First-principles data

| Formula | System | Functional | Remark | Result |
|---|---|---|---|---|
| short-circuited Mo(110)/Pca2_1-Hf0.5Zr0.5O2(001)/Mo(110) heterostructure | 8 cation planes thick, ordered alloy, bcc Mo strained to fit the film, single domain, polarization counted from cubic fluorite, with Ge in place of all the outermost cations at its top interface, polarized away from the top interface, at the interface that the polarization points away from | r2SCAN+rVV10 | not checked against measurements; an interface reacted; the film became distorted at an interface; the film reconstructed here | areal density of contacts from the film's O to the electrode's Mo 22.7 per nm²; shortest length of contacts from the film's O to the electrode's Mo 1.98 Å; mean length of contacts from the film's O to the electrode's Mo 2.07 Å; areal density of contacts from the film's Ge to the electrode's Mo 16.4 per nm²; shortest length of contacts from the film's Ge to the electrode's Mo 2.58 Å; mean length of contacts from the film's Ge to the electrode's Mo 2.91 Å |
| short-circuited Mo(110)/Pca2_1-HfO2(001)/Mo(110) heterostructure | 8 cation planes thick, bcc Mo strained to fit the film, abrupt single-domain model, polarization counted from cubic fluorite, with 1 O added for each outermost cation at its top interface, polarized toward the top interface, at the interface that the polarization points away from | r2SCAN+rVV10 | not checked against measurements | areal density of contacts from the film's O to the electrode's Mo 19.1 per nm²; shortest length of contacts from the film's O to the electrode's Mo 2.07 Å; mean length of contacts from the film's O to the electrode's Mo 2.19 Å; areal density of contacts from the film's Hf to the electrode's Mo 28.0 per nm²; shortest length of contacts from the film's Hf to the electrode's Mo 2.93 Å; mean length of contacts from the film's Hf to the electrode's Mo 3.43 Å |
| short-circuited Mo(110)/Pca2_1-ZrO2(001)/Mo(110) heterostructure | 8 cation planes thick, bcc Mo strained to fit the film, abrupt single-domain model, polarization counted from cubic fluorite, with 1/2 F added for each outermost cation at its top interface, polarized toward the top interface, at the interface that the polarization points away from | r2SCAN+rVV10 | not checked against measurements | areal density of contacts from the film's O to the electrode's Mo 18.8 per nm²; shortest length of contacts from the film's O to the electrode's Mo 2.06 Å; mean length of contacts from the film's O to the electrode's Mo 2.18 Å; areal density of contacts from the film's Zr to the electrode's Mo 26.3 per nm²; shortest length of contacts from the film's Zr to the electrode's Mo 2.93 Å; mean length of contacts from the film's Zr to the electrode's Mo 3.41 Å |